Simulation summary

Compound  Symmetry  System  Theory  Remark  Result
one additional Al atom in a densified amorphous SiO2 network  -  charge state +3, averaged over the lowest-energy site in each cell  r²SCAN  this method missed its lab check; the glass is a bond-switching model  shortest interatomic distance from Al 1.76 Å
interstitial Al in amorphous Al2SiO5  -  charge state +3, averaged over the lowest-energy site in each cell  r²SCAN  this method missed its lab check; a learned potential made the glass  shortest interatomic distance from Al 1.77 Å
molybdenum  No. 229  Mo-site Al at an edge dislocation with b ∥ ⟨100⟩, b = ⟨100⟩, line direction ⟨011⟩, slip plane (011), defect spacing of 8.9 Å along the line  PBEsol  -  shortest interatomic distance to Al in the bulk crystal 2.74 Å; net charge on the aluminum atom from Löwdin population analysis, in the bulk -0.60 e
interstitial Al in amorphous Al2O3  -  charge state +1, averaged over the lowest-energy site in each cell  r²SCAN  this method missed its lab check; a learned potential made the glass  shortest interatomic distance from Al 1.79 Å
interstitial Al in amorphous Na2Si2O5  -  charge state +1, averaged over the lowest-energy site in each cell  r²SCAN  this method missed its lab check; a learned potential made the glass; charge or spin leaves the guest in some cells  shortest interatomic distance from Al 1.79 Å